DFT results

r²SCAN on r²SCAN+rVV10 geometries predicts that a C atom (in a molecule with no bond to the surface; bonded to H, N and 2 C; one of 2 alike) of intact adsorbed SiH3(NiPr2) on α-cristobalite SiO2(101) with 4.9 single silanols per nm² (coverage 0.61 per nm²) has a ground-state q$_{Bader}$(C) of 0.35 e, a QTAIM charge of C in the presence of the core hole, including the hole's charge of -0.72 e and a screening electrons gained by the adsorbate with the core hole (Bader count, which overstates charge transfer) of 0.05.